According to PBEsol, γ-germanium(IV) nitride (Fd-3m) has a calculated minimum vertical band gap of 1.847 eV.
According to r2SCAN+rVV10, Ba$_{2}$SnGeF$_{8}$ (P4mm) has a m$_{h}$* (harmonic average over directions) of 2.936 m_e.
At the PBEsol level, MgMnF4 (Cmmm) shows a VRH shear modulus G of 36.32 GPa, a Hill-averaged Young's modulus of 97.05 GPa, a maximum local spin moment of 4.566 μB, a ν$_{VRH}$ of 0.336, a polycrystalline longitudinal elastic wave velocity v$_{l}$ of 6.398 km/s and a polycrystalline transverse sound velocity of 3.180 km/s.
At the WC level, lead tetrafluoride (PbF$_{4}$) (I4/mmm) (at the lattice parameters of SnF$_{4}$) shows a calculated energy band gap of 1.83 eV.
At the PBE+D3 level, ordered Mg$_{0.5}$Zn$_{0.5}$O (Cmmm) ((001) in-plane biaxial strain of -1.6%) shows a strain energy E$_{s}$ of 2.316 meV atom⁻¹ and an average in-plane normal stress (+ tensile, − compressive) of -1.678 GPa.
According to r2SCAN, a sheet of P (remark: without LO-TO splitting) has an ω$_{max}$(Γ) of 547 1/cm.
At the PBE level, MoAl$_{2}$ (P4/mmm) ((001) in-plane biaxial strain of +0.75%) shows a mean atomic volume of 19.4 Å³/atom.
According to PET-OMat-S (machine-learned potential), BaPd$_{2}$Sb$_{2}$ (P4/mmm) has a single-crystal elastic constant C44 of 23.22 GPa, a ν$_{VRH}$ of 0.307, a polycrystalline longitudinal elastic wave velocity v$_{l}$ of 3.432 km/s, a polycrystalline transverse sound velocity of 1.810 km/s and a Debye temperature from elastic wave velocities of 203.5 K.
According to PBEsol, Nb2O5 (Pmmn) has a heat of formation of -2.70 eV per atom. Measurements on Nb2O5 (phase not stated) find a formation enthalpy of -463.2 kcal/mol, or -2.869 eV/atom (298 K).
According to PBEsol, Pb$_{2}$MoWO$_{8}$ (I-4) (under uniaxial strain of -1% in the [110] direction) (remark: doubtful) has a m$_{h}$* (harmonic average over directions) of 1.332 m_e.
At the PBEsol level, SrCu2N2 (P2/m) shows a d$_{min}$(N–first shell) of 1.837 Å and a largest N–ligand distance in the first coordination shell of 2.022 Å.
At the PBE level, Hf$_{4}$ZrC$_{2}$N$_{3}$ (Imm2) ((001) in-plane biaxial strain of +3%) shows an a of 3.349 Å, a lattice parameter b of 4.725 Å, a c-axis length of 16.00 Å, a ρ$_{calc}$ of 11.43 g/cm3, an average nearest-neighbor distance ⟨d$_{NN}$⟩ of 2.297 Å and a d$_{min}$(N–first shell) of 2.273 Å.
At the PBE level, zinc-blende aluminum nitride shows an electron effective mass of 0.37 m_e.
At the PBE+U level, Mg3FeNi8O16 (R3m) shows a maximum local spin moment of 4.240 μB.
According to SevenNet-0 (machine-learned potential), BiAl3O6 (R3) has an incompressibility of 159 GPa.
At the PET-OMat-S (machine-learned potential) level, HfGe$_{2}$NbO$_{8}$ (C222) (under uniaxial strain of -2.4% in the [010] direction) shows a mean atomic volume of 12.6 Å³/atom.